Simulation summary

CrGa20Y11O48 (C2) was studied in r2SCANh, where its V/N equals 11.4 Å³ per atom.

Be3ZnTe4 (P-43m) was studied in r2SCAN+rVV10, where its V/N equals 23.8 Å³ per atom.

Rb2BaCr2O8 (R-3m) was studied in r2SCAN+rVV10, where its magnetization M equals 0.00 μ_B/atom.

Pd3S8 (R-3) was studied in DFT-r2SCAN, where its bulk elastic modulus equals 76 GPa.

WPdO4 (P-1) was studied in r2SCAN+U, where its formation energy from the elements equals -1.58 eV/atom.

SnZnHf2Sb2 (P-4m2) was studied in DFT-r2SCAN, where its formation energy from the elements equals -0.34 eV/atom.

GaCuTeS (I212121) was studied in DD-RSH-CAM with spin-orbit coupling, where its calculated band-gap energy equals 1.46 eV.

Within DFT-HSE06, Ta3TbO9 (C2/m) (remark: 4f levels left out) is found to have a calculated band-gap energy of 3.84 eV.

Zr3Th2Y4O14Cl2F2 (P-3m1) was studied in r2SCAN+rVV10, where its magnetization M equals 0.00 μ_B/atom.

Within DFT-r2SCAN, NiFe2Si (F-43m) is found to have a crystal density of 7.41 g/cm³, an energy relative to competing phases of 13 meV per atom, an E_coh of 4.97 eV/atom and a total density of states (TDOS) at EF of 0.43 per eV per atom.

In5RhTe3O18 (C2) was studied in DFT-HSE06, where its calculated band-gap energy equals 2.25 eV.

Sr11P6O2 (P-4m2) was studied in DFT-r2SCAN, where its energy relative to competing phases equals 49 meV per atom.